Within r2SCAN+rVV10, As substituting for Te in 2H-WTe2 (P63/mmc) (1 in 16) is found to have a substitutional energy of 0.65 eV.
Within r2SCAN, the (110) surface plane of aluminium niobate (AlNbO₄) (#15) (slab thickness = 8.6 Å) is found to have a surface formation energy of 1.61 J/m^2.
Within HSE06, Zr₂Mo₃WO₁₆ (#1) is found to have a strong-absorption onset (α = 10 μm⁻¹) of 4.771 eV, a spectral reflectance at 589 nm of 14.42 %, a n at 589 nm of 2.224, an extinction coefficient at 589 nm of 0.000, a n at 193 nm of 2.461 and an extinction coefficient at 193 nm of 1.328.
AuGaS2 (Ibam) was studied in PET-OMat-S+D3(BJ) (machine-learned potential), where its V/N equals 21.2 Å³ per atom.
Within PBEsol, Pd₇GaAs₂Te₂ (#139) is found to have a density of states N(E) averaged over approximately E_F ± 0.4 eV of 0.321 states/eV per atom.
A nanosheet of HfTeHI (#160) (layer number N = 1) was studied in TASK (remark: doubtful), where its E_vac − E_CBM equals 1.84 eV.
TaRu₃Si₂ (101) (#123) (slab thickness = 11.1 Å) was studied in r2SCAN+SOC, where its work function Φ equals 4.27 eV.
BaPtSi₃ (#107) was studied in r2SCAN, where its lattice parameter along the a axis equals 4.429 Å and its c-axis length equals 10.06 Å. Experiment gives BaPtSi3 (I4mm) a = 4.401, c = 10.013 Å (BaNiSn3 type).
A (10-10) slab of Sc₃Ga (approx. thickness 11 Å, Ti instead of the outermost Sc) was studied in PBEsol, where its DOS spin polarization near E_F equals 14.63 % and its maximum spin magnetic moment on a single atom equals 0.806 μ_B.
Within SevenNet-0 (machine-learned potential), InGaB₂As₄ (#1) is found to have a V/N of 19.1 Å³ per atom.
Within r2SCAN, Ga7Al3 (C2/m) is found to have a lattice parameter along the a axis of 15.25 Å, a unit-cell edge length b of 3.946 Å, a c-axis length of 5.859 Å, a density of 5.555 g cm⁻³, an average nearest-neighbor distance ⟨d_NN⟩ of 2.801 Å and a lattice parameter β (conventional cell) of 105.2 deg.
Cu₂HgSiS₄ (#121) was studied in r2SCAN, where its ΔE_f equals -0.50 eV per atom.
Within SG4, TiNi₂ZnAl₄ (#12) is found to have a density of states N(E) averaged over approximately E_F ± 0.4 eV of 0.424 states/eV per atom.
Within DD-RSH-CAM, Ga substituting for In (site 1 of 3) in ScIn3S6 (R3) (1 in 12) is found to have a calculated largest spacing between adjacent energy levels near the Fermi level of 2.485 eV and a calculated E_LUMO − E_HOMO of 2.485 eV.
Within PBEsol, the neutral S_{As} defect in NpAsS (#129) (24-atom supercell) is found to have an average nearest-neighbor outward relaxation at the defect site of -0.001 Å and a maximum host-atom displacement of 0.045 Å.
Ca₄Au₅In (#123) was studied in PBEsol, where its V/N equals 22.1 Å³ per atom.
Within r2SCAN+rVV10, the neutral Inᵢ defect in ordered In₀.₆₂₅Ga₀.₃₇₅As (#6) (32-atom supercell, elemental reference states) (remark: doubtful) is found to have a formation enthalpy of 3.28 eV.
Within PBEsol, CaLaAgTe₃ (#63) is found to have a Θ_D (elastic) of 143.3 K.
Within HSE06, SrScPd₂Al (100) (#119) (slab thickness = 4.3 Å) is found to have a calculated E_gap of 0.00 eV.
Within HSEsol, In₂Ga₃PAs₄ (010) (#44) (slab thickness = 10.2 Å) is found to have an E_vac − E_CBM of 4.24 eV.
protactinium diphosphide (PaP₂) (#129) was studied in TPSS, where its density of states N(E) averaged over approximately E_F ± 0.4 eV equals 0.687 states/eV per atom.
The neutral Krᵢ defect in Ba₂Au₅As₃ (#115) (30-atom supercell) was studied in HSE06, where its density of states N(E) averaged over approximately E_F ± 0.4 eV equals 0.232 states/eV per atom.
ordered Hf₀.₅Zr₀.₅O (#150) was studied in SCAN+rVV10, where its V/N equals 12.4 Å³ per atom.
Within r2SCAN, the neutral V_{Pd} defect (site 4 of 7) in Pd₁₃Ag₃ (#38) (32-atom supercell) is found to have a density of states N(E) averaged over approximately E_F ± 0.4 eV of 1.261 states/eV per atom.
Within r2SCAN, Ba₂Sc₂Au₂TeSe₅ (#6) is found to have a V/N of 27.1 Å³ per atom.
Within r2SCAN, the neutral V_{N} defect in MgScNO (#123) (32-atom supercell) is found to have an average nearest-neighbor outward relaxation at the defect site of 0.062 Å and a maximum host-atom displacement of 0.075 Å.
LaYTe₂O₂ (#41) was studied in HSEsol, where its density of states N(E) averaged over approximately E_F ± 0.4 eV equals 0.133 states/eV per atom.
MoCr7 (R-3m) was studied in r2SCAN, where its lattice parameter along the a axis equals 8.135 Å and its c-axis length equals 9.986 Å.
Within r2SCAN+D3(BJ), Sc₄CP₂ (#55) is found to have a density of states N(E) averaged over approximately E_F ± 0.4 eV of 0.612 states/eV per atom.
A nanosheet of Hf₃SSe₂Te₃ (#146) (layer number N = 1) was studied in rev-vdW-DF2, where its density of states N(E) averaged over approximately E_F ± 0.2 eV equals 0.275 states/eV per atom.
AuHgS (001) (#12) (slab thickness = 6.5 Å) was studied in LDA (remark: doubtful: it includes the strain energy of another functional's geometry), where its surface formation energy equals 0.68 J/m^2.
Within PBEsol, Cd substituting for Ag (next to 8 Ag, 2 Al and 2 In) in Ag6InAl (P4/mmm) (1 in 24) is found to have a substitutional energy of 0.07 eV.